DFT results

When the band of the rock of CH3 bonded to Si (mixed with the antisymmetric Si-C stretch of CH3 bonded to Si; the 3rd highest in wavenumber of 3 such; one mode per cell) at the reacting site before the step O-SiMe3* + WF6 → O-WF5* + SiMe3F (earlier: SiMe3(NMe2) binds at O-H and loses NMe2 as HNMe2) on OH-terminated α-cristobalite SiO2(101) with 4.9 single Si-OH groups per nm² (simulation cell of 1.6 nm²) is calculated with rev-vdW-DF2 (remark: such values missed their lab check in r2SCAN+rVV10), the harmonic frequency ω is 678 1/cm.
We ran GGA-PBEsol on the band of the N-C stretch of CH3 bonded to N (mixed with the C-C stretch of CH3 bonded to C; the 3rd highest in wavenumber of 3 such; 2 modes per cell) at the reacting site after the step N-H* + Hf(NEtMe)4 → N-Hf(NEtMe)3* + HNEtMe on β-Si3N4(0001) with 6.0 NH2 and 6.0 NH per nm² (1.5 nm² cell) (remark: such values missed their lab check in r2SCAN+rVV10; the product may have lower forms) and found that its intensity-weighted mean harmonic frequency is 990 1/cm.
When the band of the bend of CH bonded to two C and Ru (mixed with the C-C stretch of CH bonded to two C and Ru; the 4th highest in wavenumber of 6 such; 2 modes per cell) at the reacting site after the step RuCp2 → Ru(C5H5)* + C5H5* on Ir(111) covered by a quarter monolayer of fcc-hollow O in a (2×2) structure (simulation cell of 1.0 nm²) is calculated with r²SCAN+rVV10 (remark: such values missed their lab check in r2SCAN+rVV10; the product may have lower forms), the intensity-weighted mean harmonic frequency is 1014 1/cm and the ω_harm (D in place of H) is 777 1/cm.
When the band of the bend of CH bonded to two C and three Mo (mixed with the bend of CH bonded to two C, Mo and Pt; the 2nd highest in wavenumber of 4 such; one mode per cell) at the reacting site after the step Pt(MeCp)Me3 → Pt(MeCp)Me2* + Me* on uncovered (110) face of molybdenum (simulation cell of 1.1 nm²) is calculated with GGA-PBEsol (remark: such values missed their lab check in r2SCAN+rVV10; other bonds also changed, which the equation doesn't show; the product may have lower forms), the harmonic frequency ω is 1039 1/cm.
When the band of the bend of OH bonded to three Al (the higher in wavenumber of 2 such; one mode per cell) at the reacting site before the step O-H* + HfCl4 → O-HfCl3* + HCl on amorphous Al2O3 with 7.2 OH per nm² (1.1 nm² cell) is calculated with rev-vdW-DF2 (remark: such values missed their lab check in r2SCAN+rVV10; one small patch, and a learned potential made the glass; other bonds also changed, which the equation doesn't show), the harmonic frequency ω is 1375 1/cm.
When the band of the antisymmetric deformation of CH3 bonded to three Ru (the lower in wavenumber of 2 such; one mode per cell) at the reacting site after the step AlMe3 → AlMe2* + Me* on p(2×2)-O on Ru(0001) at a quarter monolayer in hcp hollows (simulation cell of 1.0 nm²) is calculated with r²SCAN+rVV10 (remark: such values missed their lab check in r2SCAN+rVV10; the product may have lower forms), the harmonic frequency ω is 1272 1/cm and the ω_harm (D in place of H) is 928 1/cm.
We ran r²SCAN+rVV10 on the band of the symmetric Al-C stretch of CH3 bonded to Al (mixed with the rock of CH3 bonded to Al; one mode per cell) at the reacting site after the step O-H* + AlMe3 → O-AlMe2* + CH4 on amorphous InGaZnO4 with 6.9 OH per nm² (1.2 nm² cell) (remark: such values missed their lab check in r2SCAN+rVV10; one small patch, and a learned potential made the glass; the product may have lower forms) and found that its harmonic frequency ω is 593 1/cm.
When interstitial hydrogen next to nitrogen on the oxygen site in ferroelectric orthorhombic hafnium oxide (charge +2, at a 3-fold site of O, C1 symmetry, local vibrational mode: the highest of 4, mainly a stretch of N-H) is calculated with HSE06 at r²SCAN's lattice, the harmonic frequency ω is 3489 1/cm.
When sodium on the zinc site next to nitrogen on the oxygen site in zinc oxide (ZnO) (charge +4, C1 symmetry, local vibrational mode: the 3rd highest of 5 found about its light atoms) is calculated with PBEsol at r²SCAN's lattice (remark: its lab check passed, but had no case like this; further local modes may be missing), the harmonic frequency ω is 820 1/cm.
We ran r²SCAN on interstitial nitrogen next to phosphorus on the nitrogen site in gallium nitride (GaN) (charge +1, C1 symmetry, further mode above the host's phonon bands: the only one, largest on an N with 4 Ga as neighbours) and found that its harmonic frequency ω is 757 1/cm.